compound; symmetry; system; functional; result
AuPtCa₂; Fm-3m; neutral gold-on-platinum antisite, pure-element reservoirs, 32-atom supercell; PET-OMat-S (machine-learned potential); formation energy E_f 0.17 eV
ilmenite-type ZnGeO3; R-3; Co substituting for Ge, 1 in 8; r2SCAN meta-GGA; "total spin moment ms of the cell 5 μ_B; maximum local spin moment 3.186 μ_B"